{"compound": "In2Ga4N3Sb3", "space_group": "P3m1", "method": "HSE06", "computed band gap [eV]": 0.00}
{"compound": "O6 P2 Sr1", "space_group": "P-31m, no. 162", "method": "r²SCAN", "remark": "doubtful", "hole mass (harmonic mean over directions) [m_e]": 5.593}
{"compound": "La3 Mg1 Y2", "space_group": "P4/mmm, no. 123", "system": "+1.5% strain applied along the [110] axis", "method": "r²SCAN", "remark": "doubtful: it relaxed to a cell whose proportions differ from the given one's by over 8%", "computed band gap [eV]": 0.00}
{"compound": "Cu2 Mg1 Pd3", "space_group": "P-3m1, no. 164", "method": "HSE06", "bulk modulus [GPa]": 131}
{"compound": "Be1 Mg1 P4 Si1 Sn1", "space_group": "I-4, no. 82", "method": "r²SCAN", "density [g/cm³]": 3.072, "mean distance to the nearest neighbour [Å]": 2.312, "lattice constant a [Å]": 5.437, "lattice constant c [Å]": 11.12, "mean distance from the Mg site to its 4 nearest neighbours [Å]": 2.480}
{"compound": "I1 K2 O6 Y1", "space_group": "Fm-3m, no. 225", "method": "PBEsol", "remark": "doubtful", "hole mass (harmonic mean over directions) [m_e]": 1.744}
{"compound": "Cd3 Ga1 In2 P3 Se3", "space_group": "Cm, no. 8", "method": "r²SCAN", "volume [Å³/atom]": 26.0}
{"compound": "Hg2 S1 Se1", "space_group": "I-42d, no. 122", "method": "vdW-DF2", "volume [Å³/atom]": 31.9}